DFT results

At the PBEsol with a finer k-mesh on r²SCAN+rVV10 geometries level, the Pt(111)/wz-Al0.67Sc0.33N(0001)/Pt(111) heterostructure under short-circuit conditions (8 cation planes thick, ordered alloy with zigzag chains of the rarer cation, fcc Pt strained to fit the film, abrupt single-domain model, polarized from bottom to top, with one added H atom in the bottom electrode, one per 55 Å², neutral cell) (remark: not checked against measurements) shows an incorporation energy of the added H relative to H2 at 0 K, uncorrected of 0.18 eV.